DFT results

With r2SCAN, we obtain for Ir2 O1 Sc6 (P2₁/c) a G of 35 GPa and a modulus of elasticity in tension of 94 GPa.
With r2SCAN, we obtain for In1 Na1 S2 (R3̄m) a G of 33 GPa and a modulus of elasticity in tension of 82 GPa.
Calculations on LiZn2AlSe4 (I-42m) with r2SCAN yield a G of 25 GPa and a modulus of elasticity in tension of 65 GPa.
Calculations on Co1 N3 Pr2 (Immm) with r2SCAN+rVV10 yield a G of 101 GPa and a modulus of elasticity in tension of 253 GPa.
Calculations on Pt1 Sc1 Si2 (Pnma) with r2SCAN yield a G of 68 GPa and a modulus of elasticity in tension of 176 GPa.
Calculations on aluminate sodalite Ca₄Al₆O₁₂S with r2SCAN yield a G of 31 GPa and a modulus of elasticity in tension of 85 GPa.
Calculations on MoGe2 (P6222) with PBEsol yield a G of 115 GPa and a modulus of elasticity in tension of 285 GPa.
With r2SCAN+rVV10, we obtain for Ba1 Bi1 Ca1 (I4/mmm) a G of 21 GPa and a modulus of elasticity in tension of 52 GPa.